[HSE06] indium gallium zinc oxide (space group P2/m), Ag_Ga, Ga and Zn ordered in rows, charge +1, spin 1/2, about Cs symmetry, nucleus: In with 6 O at 2.13 to 2.23 Å, 4.86 Å from the atom with the most spin, mean of 2 alike (remark: the isotropic part lacks core polarization): smallest-magnitude principal component of the indium-115 hyperfine interaction = -3.04 MHz, intermediate-magnitude principal value of the ¹¹⁵In hyperfine tensor = -3.84 MHz, ¹¹⁵In HFC tensor principal value of greatest magnitude = -3.97 MHz
[HSE06] bixbyite indium sesquioxide, (Vac_O–Mg_In) defect complex, charge +2, spin 1/2, on the In site with 6 O at a mean 2.19 Å, about C1 symmetry, nucleus: In with 6 O at 2.11 to 2.27 Å, 2.27 Å from the atom with the most spin (remark: the isotropic part lacks core polarization): smallest-magnitude principal component of the indium-115 hyperfine interaction = -59.2 MHz, intermediate-magnitude principal value of the ¹¹⁵In hyperfine tensor = -60.3 MHz, ¹¹⁵In HFC tensor principal value of greatest magnitude = -65.3 MHz